We ran r2SCAN meta-GGA on NiSrGe2 [R-3m] and found that its resistivity at 300 K is 18.1 μΩ cm.
Experimentally, Mn3Sn (phase not stated) has an ordered moment of 3 μB (for Mn, approximate, non-collinear 120 degree order). When Mn3Sn [Pm-3m] is calculated with MS-PBEl (remark: not the ground state), the density of states within about 0.2 eV of the Fermi level is 0.781 states/eV per atom, the mean Fermi velocity is 2.463 10⁵ m/s, the spin polarisation near the Fermi level is -38.45 % and the largest spin moment on one atom is 3.164 μB.